DFT results

Ti4SnC2Se (11-20) surface (P-6m2, No. 187), thickness t = 8.0 Å by vdW-DF3-opt2 (remark: doubtful: it includes the strain energy of another functional's geometry) → surface energy σ 2.22 J/m²